According to harmonic transition-state theory on RPBE//rev-vdW-DF2, the reaction Mo(EtCp)* + O* → Mo* + cyclo[C(CH2CH3)(O)CHCHCHCH]* on Mo(110) (remark: a lower path, on which other bonds change too, may exist) has a 200 °C forward rate constant per site at unit coverages, log10(k/s⁻¹) of -14.2, a 300 °C forward rate constant per site at unit coverages, log10(k/s⁻¹) of -9.3, a 400 °C forward rate constant per site at unit coverages, log10(k/s⁻¹) of -5.9 and a log10 of the reverse rate constant in s⁻¹ at 300 °C, per site at unit coverages of 2.6.

According to ωB97M-V//ωB97X-D3(BJ), the gas-phase dissociative electron attachment e⁻ + SnF3(NH2) → SnF2(NH2)⁻ + F (remark: not checked against measurements) has a thermochemical reaction threshold ΔE(0 K) of 1.41 eV.

At the B3LYP-D4/C-PCM with no outer waters level, [Hf(NH3)(OH)2(H2O)5]²⁺ dissolved in water (dodecahedral, S = 0) shows a highest normal-mode frequency (harmonic) of 3831 cm^-1.

According to harmonic transition-state theory on rev-vdW-DF2, the reaction SiHF3* → SiF3* + H* on Mo/Si-terminated tetragonal MoSi2(110) (remark: this method missed its lab check on barriers; it probably has a faster way to split; DFT didn't follow the whole path; an earlier saddle may be higher) has a 200 °C forward rate constant, log10(k/s⁻¹) of 3.0, a 300 °C forward rate constant, log10(k/s⁻¹) of 4.7, a 400 °C forward rate constant, log10(k/s⁻¹) of 5.9, a log10 of the reverse rate constant in s⁻¹ at 300 °C, per site at unit coverages of 2.8 and a log10 of the reactive uptake coefficient per gas-surface collision at T = 300 °C of -2.0.

According to r2SCAN+rVV10, B-doped wurtzite GaN with B on 8.33% of cation sites (film orientation (0001), +3% biaxial strain, Ga44B4N48 simulation cell, one quasi-random structure) (remark: not checked against measurements) has a static k value perpendicular to the c-axis at fixed strain of 11.00 and an ε∥(0) for E ∥ c at fixed strain of 11.13.

According to PBEsol on HSE06 geometries, a regular Si-Si bond with added H and OH (charge 0; 0.6 Å into the Si from the interface; nearest its centre are Si at 0.7 Å, O at 1.3 Å and O at 1.4 Å) in a stack of SiO2 on Si(001) (model 2) (remark: atoms' shifts narrowly missed their lab check; one small model of the interface) has a change in initial-state Si 2p binding energy caused by the defect at one atom 3.3 Å from its centre of -0.32 eV, a mean defect-induced chemical shift of the oxygen 1s binding energy (initial state, 2 atoms at 3.6 Å from the defect centre) of 0.09 eV, a change in initial-state O 1s binding energy caused by the defect at one atom 3.9 Å from its centre of 0.50 eV, a change in initial-state Si 2p binding energy caused by the defect at one atom 3.9 Å from its centre of 0.01 eV, a change in initial-state O 1s binding energy caused by the defect at one atom 4.0 Å from its centre of 0.23 eV and an initial-state Si 2p BE shift due to the defect for the atom with the lower of 2 distinct values 4.1 Å from its center of -0.16 eV.

At the HSE06 on r2SCAN geometries (VASP) level, Ga on Ge's site at the I3 (T2) stacking fault on (0001) in Ge (P63/mmc) (q = -1) (remark: not checked against measurements) shows a segregation energy at the site closest to the fault plane (negative = bound) of -0.005 eV and an E_seg at the most stable site near the fault, negative for binding of -0.007 eV.

At the ωB97X-D3(BJ) level, gaseous Hf(NH2)2(NMe2)⁺ (singlet, cation of: diamido(dimethylamido)hafnium) shows a zero-point vibrational energy (ZPVE) of 3.606 eV.

At the B2GP-PLYP-D3(BJ)//ωB97X-D3(BJ) level, the gas-phase dissociative electron attachment e⁻ + ZrCl(OEt) → ZrCl + OEt⁻ (remark: not checked against measurements; a ground state's spin is unsure) shows a thermochemical reaction threshold ΔE(0 K) of 3.79 eV.

According to PBE0-D3(BJ)//ωB97X-D3(BJ), the gas-phase dissociation TiCp2Cl → TiCp2 + Cl (remark: not checked against measurements) has a bond dissociation energy at 0 K of 4.28 eV.

According to RPBE, the point defect Ge_Si in CoSi2 (Fm-3m) (remark: not checked against measurements) has a formation energy relative to the most stable Ge site in the extreme Co-rich limit, where a native defect has zero formation energy of 0.00 eV, a formation energy relative to the most stable Ge site in the extreme Si-rich limit, where a native defect has zero formation energy of 0.14 eV and an E_f − E_f,min for Ge sites at mid-range chemical potentials of 0.00 eV.

According to transition-state theory on optB88-vdW//r2SCAN+rVV10, HfCl4 adsorbed on a full inhibitor layer of 1,3-dimethylimidazol-2-ylidene (bound by IMe → C5H7N2* + ½ H2; 3.8 per nm²), less one molecule per cell, on bare Ru(0001) (1.57 nm² cell) (remark: not checked against measurements; with estimated vibrations) has a molecular desorption activation energy from the local Arrhenius slope at 250 °C of 0.90 eV, a decadic logarithm of the molecular desorption rate constant in s⁻¹ at 150 °C of 6.9, a decadic logarithm of the molecular desorption rate constant in s⁻¹ at 250 °C of 8.9 and a decadic logarithm of the molecular desorption rate constant in s⁻¹ at 350 °C of 10.3.

According to rev-vdW-DF2, a 3-layer stack of InSe in AbbA CaaC AbbA stacking (anion positions in capital letters, lowest atomic plane first) (remark: not checked against measurements) has an out-of-plane distance between the interfacial atomic planes of layers 1 and 2 from the bottom of 3.009 Å and an out-of-plane distance between the interfacial atomic planes of layers 2 and 3 from the bottom of 3.009 Å.

At the ωB97M-V//ωB97X-D3(BJ) level, the gas-phase dissociative ionization e⁻ + SnClBr2 → SnClBr⁺ + Br + 2 e⁻ (remark: not checked against measurements) shows a thermochemical reaction threshold ΔE(0 K) of 11.02 eV.

According to ωB97M-V//ωB97X-D3(BJ), gaseous CF2SO2OH (remark: not checked against measurements) has an adiabatic ionization potential of 8.91 eV.

According to LDA on rescaled PBEsol geometries, the (9 9 -2) surface of Ta (Im-3m) (off-cut from (110), not reconstructed) (remark: not checked against measurements) has a surface energy per unit area of 2.8 J m⁻².